Calculated properties

Mg1 Sc1 Zn2 (space group Fm-3m)
functional: r2SCAN meta-GGA
reflectance at 450 nm: 44 %
reflectance at 550 nm: 42 %
reflectance at 633 nm: 51 %
reflectance at 650 nm: 52 %

Ba1 Ca2 Pt2 (space group I4/mmm)
functional: r2SCAN meta-GGA
worst-axis resistivity scaling figure of merit ρ0 × λ: 34.3 ×10⁻¹⁶ Ω m²

Au3 Bi1 Ga2 (space group Pmmn)
functional: r2SCAN meta-GGA
average Bader charge of Au: -0.64 e
average Bader charge of Ga: 0.65 e
average Bader charge of Bi: 0.60 e

monoclinic Li3Fe2(PO4)3
functional: r²SCAN+U
formation energy relative to the convex hull: 0.0 meV/atom
D_calc: 3.12 g/cm3

Cm2O3 (space group P-3m1)
functional: r2SCAN meta-GGA
magnitude of the Cm spin magnetic moment with spin-orbit coupling: 6.13 μB

C2H2Cs2N10 (space group P212121)
functional: r²SCAN+rVV10
shortest N–H distance: 1.02 Å
closest N–N contact distance: 1.30 Å
shortest C–N distance: 1.33 Å
shortest Cs–N distance: 3.09 Å

Al1 Am1 Ba2 O5 (space group P21)
functional: r2SCAN meta-GGA
net spin moment: 0.67 μ_B/atom

C1 Ga1 Ti2 V1 (space group P4/mmm)
functional: r2SCAN meta-GGA
solar absorptance of an opaque sample: 48 %
T_lum (film thickness 10 nm): 21 %
width of the hyperbolic frequency range: 0.00 eV
mean interband ε″ (800–2500 nm): 28

Se4 Ti1 V2 (space group C2/m)
functional: r2SCAN meta-GGA
calculated E_gap: 0.06 eV

V4 Zn5 (space group I4/mmm)
functional: r2SCAN meta-GGA
worst-axis resistivity scaling figure of merit ρ0 × λ: 23.5 ×10⁻¹⁶ Ω m²

Ca1 Co1 Sc1 Y2 (space group P4/mmm)
functional: r2SCAN meta-GGA
maximum spin moment within an atomic sphere: 0.59 μB

Ca2MgPoO6 (space group P21/c)
functional: r2SCAN meta-GGA
ΔEf: -2.30 eV/atom

Ag5 Au5 In1 (space group P-1)
functional: r2SCAN meta-GGA
Ag 4d PDOS at EF (states/eV/Ag atom): 0.039
Au 5d PDOS at EF (states/eV/Au atom): 0.074
In 5s PDOS at EF (states/eV/In atom): 0.11
In 5p PDOS at EF (states/eV/In atom): 0.56

half-Heusler ZrCoAs
functional: r2SCAN meta-GGA
valence-band separation Ev1 − Ev2: 0.00 eV

K2 O8 P2 U1 (space group P-3)
functional: r²SCAN+U
P 3p electron count per atom (filled states): 1.0
normalized first moment of the occupied P 3p projected density of states about the VBM: -6.37 eV
O 2p electron count per atom (filled states): 4.9
normalized first moment of the occupied O 2p projected density of states about the VBM: -4.09 eV

Au1 Bi1 Zr6 (space group Pm-3)
functional: r2SCAN meta-GGA
calculated band gap including spin-orbit coupling: 0.00 eV